When the (101) surface of Ti2Pt2GaBi (I-42d) (ending in Pt over TiBi, from the bulk band edges) is calculated with HSE06, the conduction band minimum below the vacuum level is 3.4 eV.

We ran HSE06 on the (11-1) surface of monoclinic CuF2 (P21/c) (ending in F over F and 2 Cu, from the bulk band edges) and found that its conduction band minimum below the vacuum level is 4.4 eV.